crystal	symmetry	method	result	observed
Mg₂Nb₂O₇	No. 12	r2SCAN	density 3.88 g/cm^3; formation energy with respect to competing phases 65 meV atom⁻¹; cohesive energy (E_coh) 6.22 eV per atom	-
Sn₄As₃	No. 166	PBEsol	density 6.73 g/cm^3; formation energy with respect to competing phases -17 meV atom⁻¹; total density of states (TDOS) at E_F 0.28 per eV per atom	-
RhGa₂Si₂	No. 12	r2SCAN	density 6.32 g/cm^3; formation energy with respect to competing phases 118 meV atom⁻¹; cohesive energy (E_coh) 4.33 eV per atom; total density of states (TDOS) at E_F 0.21 per eV per atom	-
ilmenite-type ZnSiO3	R-3	r2SCAN	density 5.24 g/cm^3; formation energy with respect to competing phases 115 meV atom⁻¹; cohesive energy (E_coh) 5.31 eV per atom	density = 5.253 g/cm³ (ilmenite, X-ray density, powder X-ray diffraction)